Computed values

subsurface interstitial P under the Al-terminated RuAl(100) surface, 1.4 P atoms/nm², most stable site 2.15 to 4.3 Å deep / rev-vdW-DF2 (remark: metastable, as a structure with a displaced host atom lies over 1 eV lower) / vibrational frequency of P in the fixed host (lowest of three modes) 462 cm⁻¹ / vibrational frequency of P in the fixed host (middle of three modes) 464 cm⁻¹ / vibrational frequency of P in the fixed host (highest of three modes) 501 cm⁻¹
atomic P on the Si-terminated MnP-type RhSi(011) surface, axes b < a < c, 1.3 P atoms/nm², most stable site / rev-vdW-DF2 / vibrational frequency of P in the fixed host (lowest of three modes) 116 cm⁻¹ / vibrational frequency of P in the fixed host (middle of three modes) 253 cm⁻¹ / vibrational frequency of P in the fixed host (highest of three modes) 306 cm⁻¹
Si-terminated CoSi₂(111) with subsurface interstitial P, 2.0 P atoms/nm², most stable site up to 2.58 Å deep / rev-vdW-DF2 (remark: metastable, as a structure with a displaced host atom lies over 1 eV lower) / vibrational frequency of P in the fixed host (lowest of three modes) 311 cm⁻¹ / vibrational frequency of P in the fixed host (middle of three modes) 329 cm⁻¹ / vibrational frequency of P in the fixed host (highest of three modes) 341 cm⁻¹